First-principles data

When Sc3Te (scandium telluride) (Cmcm) is calculated with r2SCAN+rVV10, the ρ_calc is 4.64 g/cm³, the E_hull (compound itself excluded from the hull) is 17 meV per atom, the E_coh is 4.48 eV per atom and the DOS at the Fermi level is 0.73 per eV per atom.

We ran r2SCANh on Mg40Zn7GeN32 (Imm2) and found that its total magnetic moment per atom is 0.00 μB per atom.

We ran DFT (r2SCAN) on Nb3Au (Pm-3n) (remark: the magnetic order is undecided) and found that its largest site-resolved magnetic moment is 0.14 μB, its μ0M is 0.11 T, its abs((N_↑ − N_↓)/(N_↑ + N_↓)) at EF is 14 % and its ferromagnetic stabilization energy relative to the lowest competing magnetic order is 2 meV per magnetic atom.

We ran DFT (r2SCAN) on Ag2HgGeTe2S2 (C2) and found that its ion-clamped dielectric constant (r²SCAN) is 10.48.

We ran hybrid DFT (HSE06) on Sr2AsBr (R-3m) and found that its calculated smallest direct band-gap energy Eg,dir is 2.08 eV and its calculated band gap with SOC is 1.99 eV.

When the (100) surface of Tl2GeO3 (Cmc21) is calculated with the study of adsorption in HSE06 (starting from r2SCAN's structures), the ΔE_ads(OH) at the HSE06 level is 2.04 eV.

We ran DFT-PBEsol on Zr7Pd16Ga8Sb (zirconium palladium gallium antimonide) (Fm-3m) and found that its bulk modulus B is 155 GPa.

When the (001) facet of ZrSnS3 (zirconium tin sulfide) (Pnma) is calculated with r2SCAN+rVV10, the surface energy σ is 0.22 J/m².

When NbPSe (Immm) is calculated with DFT (r2SCAN), the formation enthalpy is -0.83 eV per atom.

When the Cu-Au compound Cu3Au2 (P4/m) is calculated with DFT (r2SCAN), the ρ_calc is 13.91 g/cm³, the E_hull (compound itself excluded from the hull) is 8 meV per atom, the E_coh is 3.73 eV per atom and the DOS at the Fermi level is 0.27 per eV per atom.

We ran DFT (r2SCAN) on the (321) facet of Nb-Rh-Pd compound Nb6RhPd (Pm-3) and found that its work function is 3.89 eV.

When V5W3O20 (vanadium tungsten oxide) (P1) is calculated with r2SCAN+U, the atomic volume is 12.7 A^3/atom.

We ran DFT (r2SCAN) on Zr2O (zirconium oxide) (P4_2/mnm) (spin-paired calculation) and found that its ρ_calc is 6.85 g/cm³, its E_coh is 6.67 eV per atom and its DOS at the Fermi level is 0.447 per eV per atom.

We ran DFT (r2SCAN) on the (310) facet of Cr-Ir compound Cr3Ir7 (C2/m) and found that its surface energy σ is 2.83 J/m².

We ran the study of adsorption in the RPA (on RPBE's orbitals and r2SCAN's structures) on the (010) facet of Ag2HgGeS4 (Pc) (sites: 1) and found that its RPA adsorption energy of CO is -0.03 eV.

We ran r2SCAN+rVV10 on Ba2GaTe4 (barium gallium telluride) (P2_1/c) and found that its ρ_calc is 5.47 g/cm³, its E_hull (compound itself excluded from the hull) is 13 meV per atom and its E_coh is 3.86 eV per atom.